First-principles data

Formula & Symmetry & Case & observed & Functional & Remark & Result \\
\hline
Zr$_{2}$NiSi$_{3}$ & Fmmm & neutral point defect V$_{Si}$ (site 2 of 2), 24-atom cell & - & MS-PBEl & - & average DOS within approximately ±0.4 eV of the Fermi level 0.432 states/eV per atom \\
Ag2Cd4Tl2S7Cl & Cm & far pair & - & MACE-MPA-0 (machine-learned potential) & - & pair interaction energy (negative = attractive) 0.006 eV \\
TaW & P-1 & (100)-oriented surface, 10.5 Å film & - & DFT-PBEsol & - & average DOS within approximately ±0.2 eV of the Fermi level 0.934 states/eV per atom \\
Sc3Ta2NbC6 & C2/m & (010) surface, 9.5 Å film & - & DFT-PBEsol & - & vacuum work function 3.64 eV \\
SrTlO2Br & P21/m & (001) surface, 16.4 Å film & - & DFT-PBEsol & - & surface formation energy 0.49 J/m^2 \\
CsYHgSe$_{3}$ & Cmcm & (110)-oriented surface, 8.1 Å film & bulk CsYHgSe3 (orthorhombic, Cmcm): band gap 2.54 eV (single crystal, (001) face, measured on (001) crystal face) & DFT-r2SCAN & - & theoretical bandgap energy 2.56 eV \\
Ta3Ti2V2C7 & R-3m & Ge substituting for C (next to 3 Ta and 3 Ti), 4.76% Ge & - & DFT-PBEsol & - & average DOS within approximately ±0.4 eV of the Fermi level 0.362 states/eV per atom \\
B8 aluminum arsenide & - & point defect Li$_{Al}$, 1 in 18 & - & rMS-RPBEl & doubtful & average DOS within approximately ±0.4 eV of the Fermi level 0.308 states/eV per atom \\